Ga2RhCr (space group Fm-3m, cubic) by r2SCAN → N_3d(EF) of Cr in states/(eV·Cr atom) 0.72, N_4d(EF) of Rh in states/(eV·Rh atom) 0.58, N_4s(EF) of Ga in states/(eV·Ga atom) 0.057, N_4p(EF) of Ga in states/(eV·Ga atom) 0.18
VRb2OF5 (space group I4mm, tetragonal) by HSE06 → computed E_gap 4.95 eV
Ag2RuO4 (space group C2/m) by r2SCAN → Re(ε) at 633 nm 2.5, imaginary part of the dielectric constant at a wavelength of 633 nm 12
BiCeSr2O6 (space group P2_1/c, monoclinic) by r2SCAN → interband ε2 at 3 eV 0.93, interband ε2 at 5 eV 4.6
UCuLiS3 (space group Cmcm, orthorhombic) by r2SCAN → magnetic moment per atom 0.33 μB/atom
AlTi5Ge3 (space group P6_3/mcm, hexagonal) by r2SCAN → shear modulus G 84.1 GPa, Young's modulus E 209 GPa, Poisson's ratio ν 0.24, D_calc 5.71 g/cc, K 135 GPa, AU 0.08
Cr2Tl2AsS6 (space group C2/m, monoclinic) by r²SCAN shifted to the HSE06 gap → refractive index at 38° from [001] at a wavelength of 589 nm 3.87, refractive index at 589 nm in a direction 23° from the a axis 4.03, n (E ∥ b, λ = 589 nm) 4.16
InPtAu2 (space group I-4m2, tetragonal) by r2SCAN → ⟨ε2^inter⟩ (800–2500 nm) 23